First-principles data

We ran HSE06 on r2SCAN geometries on an O atom (bonded to 4 In at 2.16 to 2.32 Å) (the lower in coupling of 2 such) in amorphous In-Zn oxide (In:Zn = 5:1) (defect-free, quenched sample 2) (remark: such values missed their lab check; a learned potential made the glass) and found that its oxygen-17 quadrupolar coupling C_Q is -3.19 MHz. We ran r2SCAN molecular dynamics on the recoil ejection of H from the surface of H-passivated 2×1 Si(100) surface with each dimer atom capped by a single H (3.724 eV primary knock-on atom H in the topmost position, 1 H–Si bond to the slab, directed along the normal toward vacuum, 1.18 nm² cell, 0 K, one simulation) and found that its site-projected magnetic moment of the H (atomic spheres) at 2.13 fs is 0.00 Bohr magnetons, its site-projected magnetic moment of the H (atomic spheres) at 4.9 fs is 0.00 Bohr magnetons, its site-projected magnetic moment of the H (atomic spheres) at 9.02 fs is 0.32 Bohr magnetons and its site-projected magnetic moment of the H (atomic spheres) at 14.83 fs is 0.36 Bohr magnetons. We ran r2SCAN-D4//ωB97X-D3(BJ) on the gas-phase ion-pair formation e⁻ + WOCl4(PMe3) → WCl4(PMe3)⁺ + O⁻ + e⁻ (remark: not checked against measurements) and found that its thermochemical onset at 0 K is 11.48 eV. We ran DD-r2SCAN on a nearest-neighbor N_O–Vac_O pair in IGZO (space group P2/m) (no cation disorder, O site with first shell of 2 Ga + 2 Zn at mean distance 1.99 Å and O site with first shell of 2 Ga + 2 Zn at mean distance 2.03 Å, net spin moment 1 μB in charge state 0 and 0 μB in charge state -1) (remark: one charge is never the lowest (negative U); such barriers missed their lab check, and real ones can be far lower) and found that its electron capture barrier E_b (classical, CCD, initial charge state q = 0) is 0.06 eV, its Marcus electron-capture barrier, q = 0 is 0.06 eV and its Marcus barrier height for hole trapping at the defect with charge -1 is 1.29 eV. When a C dangling bond (backed by three Si, a C adatom over a second-layer C) near the interface of nitrided SiO2 on the polar faces of 4H-SiC (0.5 Å into the amorphous SiO2 from interface 1, the Si face, (0001), of 4H-SiC against nitrided SiO2, total charge +1, reaction: C-H + H on an anion → bare C + H2) is calculated with HSE06 (remark: one path at one site in one model; the bonds that change differ from those named; an end point may not be fully relaxed; the path dips below its start; the reactants have a lower arrangement; this method missed its lab check), the reaction energy ΔE_r (E_FS − E_IS) is 0.27 eV. We ran PBEsol at r2SCAN's lattice on a nearest-neighbor Ga_Al–H_i pair in corundum (alumina) (defect charge -1, C3 point symmetry) and found that its H-Ga bond distance at the defect site is 1.586 angstrom. When a pair of neutral N and Ni atoms in vacuum (lowest-energy electronic solution found, interaction potential in units of the bare nucleus–nucleus Coulomb energy) is calculated with scalar-relativistic r2SCAN (remark: not checked against measurements), the screening function at an interatomic distance of 0.4 Å is 0.112, the screening function at an interatomic distance of 0.45 Å is 0.0887, the screening function at an interatomic distance of 0.5 Å is 0.0691, the screening function at an interatomic distance of 0.6 Å is 0.0420, the screening function at an interatomic distance of 0.7 Å is 0.0261 and the screening function at an interatomic distance of 0.8 Å is 0.0166. When gaseous AcOH⁺ (doublet, cation of: acetic acid) is calculated with ωB97X-D3(BJ), the sum of Hirshfeld atomic charges in the CH3 group is 0.33 e, the Hirshfeld charge q of the C atom without C–H bonds is 0.31 e, the sum of Hirshfeld atomic charges in the OH group is 0.24 e, the Hirshfeld charge q of the O atom without O–H bonds is 0.12 e, the Hirshfeld spin population on the CH3 group is 0.09 and the spin population from Hirshfeld analysis on the carbon atom carrying no hydrogen is 0.04. We ran PBEsol on gallium nitride (space group P63mc) (hexagonal wurtzite, tensile loading parallel to [0001], cell otherwise free to deform) and found that its σ_true (tension, ε = 13.9%) is 33.6 GPa, its σ_true (tension, ε = 15%) is 33.5 GPa, its σ_true (tension, ε = 15.6%) is 32.6 GPa, its σ_true (tension, ε = 16.2%) is 31.8 GPa and its σ_true (tension, ε = 17.5%) is 28.4 GPa. We ran r2SCAN+rVV10//rev-vdW-DF2 on bulk solid WSF4 (chain structure, space group Pca21, 8 formula units per primitive cell) (remark: the same calculation in rev-vdW-DF2 missed its lab check on differences between like compounds; melting and decomposition are ignored) and found that its base-10 logarithm of the vapor pressure in Pa at -50 °C is -4.3, its base-10 logarithm of the vapor pressure in Pa at 0 °C is -0.9, its base-10 logarithm of the vapor pressure in Pa at 25 °C is 0.4, its base-10 logarithm of the vapor pressure in Pa at 50 °C is 1.4 and its equilibrium sublimation temperature at p = 1 Torr is 342 K. We ran HSE06-D3(BJ)//r2SCAN+rVV10 on the reaction Zn(CH3)2(g) → ZnCH3* + CH3* (dissociative adsorption; ZnCH3 goes to the As atom and CH3 to the Ga atom) at two bonded surface atoms (bare Ga and bare As) on clean (110) surface of GaAs (A = 1.35 nm² per surface cell) (remark: r2SCAN+rVV10 missed its lab check on barriers; a barrierless path may exist; a lower path may exist) and found that its ΔE‡ (from the adsorbed state) is 0.00 eV, its relative energy of the transition state (zero = separated reactants) is -0.67 eV, its reverse activation energy is 0.90 eV and its overall energy barrier (largest rise from any state to a later one) is 0.00 eV. When aqueous [TiO(C2H6O7P2)(H2O)3] (octahedral, singlet, ligand bound by 2 phosphoryl O, protonated at alcohol O and phosphoryl O ×2; ligand, in any protonation state: 1-hydroxyethane-1,1-diphosphonate) is calculated with B3LYP-D4/C-PCM with 12 explicit outer waters, the average bond distance between Ti and the phosphoryl O of the ligand is 1.980 angstrom, the average Ti–O(oxo) bond length is 1.647 angstrom, the d_avg(Ti–OH₂) is 2.215 angstrom, the number of hydrogen bonds donated to outer-sphere water molecules is 7 and the number of H-bonds accepted from outer-shell waters is 7. When the step along [1-11] on the (110) surface of Mo (space group Im-3m) (unreconstructed, one layer high, from the vicinal (6 5 -1) surface with terraces 14.1 Å wide) is calculated with PBEsol (remark: the same calculation in r2SCAN+rVV10 missed its lab check), the formation energy per step-edge period is 453 meV and the E_step per unit length is 167.2 meV/Å. When gaseous MoO2Cl(py) (name: chlorodioxo(pyridine)molybdenum) is calculated with ωB97M-V//ωB97X-D3(BJ) (remark: not checked against measurements; spin-contaminated), the EA (adiabatic) is 1.58 eV. We ran RPA+rSE@PBEsol//r2SCAN+rVV10 on the HCl/wurtzite ZnO(10-10) adsorption system, fluorinated surface with 11.9 fluorine atoms/nm² (adsorbed without dissociation, 0.75/nm²) (remark: not checked against measurements; probably bound too strongly, as single excitations are large; the surface is metastable, as it has a lower form; at best metastable, as a reacted form is lower in r2SCAN+rVV10) and found that its adsorption energy, defined as E(adsorbate/surface) − E(surface) − E(free adsorbate) is -0.38 eV. We ran ωB97M-V//ωB97X-D3(BJ) on the gas-phase dissociation Hf(EtCp)⁻ → Hf + EtCp⁻ (remark: not checked against measurements; a ground state's spin is unsure; an atom's spin-orbit lowering may be too small) and found that its energy of dissociation at 0 K is 2.72 eV.